Simulation summary

TiHf2SrBa2O9 (No. 65)
functional: MACE-MPA-0 (machine-learned potential)
remark: doubtful: the cell and its end members may not have kept one structure
formation energy referenced to the Cmmm phases of Ba2SrTi3O9 and Ba2SrHf3O9: 5.042 meV atom⁻¹

SnIn (No. 12), (100) surface, thickness t = 10.8 Å
functional: PET-OMat-S (machine-learned potential)
surface formation energy: 0.29 J/m^2

CuLiO (No. 139), (110) surface, thickness t = 18.1 Å
functional: DFT (PBEsol)
remark: doubtful: it includes the strain energy of another functional's geometry
surface formation energy: 0.42 J/m^2

Nb4Ta2C3 (No. 12), neutral niobium vacancy (site 2 of 2), cell size N_atoms = 27
functional: DFT (PBE)
N(E) within ~0.4 eV of E_F: 0.523 states/eV per atom